Computed values

At the AM05 level, W4Cr (R-3m, no. 166) (biaxial ε∥ = -3%, (11-20) plane) shows a near-Fermi-level density of states (DOS, window half-width ≈ 0.2 eV) of 0.552 states/eV per atom.